Calculated properties

Within HSE06, V$_{\mathrm{Ti}}^{0}$ (site 3 of 3) in orthorhombic Ti$_{5}$Te (Cmmm) (Ti-rich case, periodic cell with 36 atoms) (remark: doubtful: it includes the strain energy of another functional's geometry) is found to have a ΔE$_{f}$ of 2.01 eV.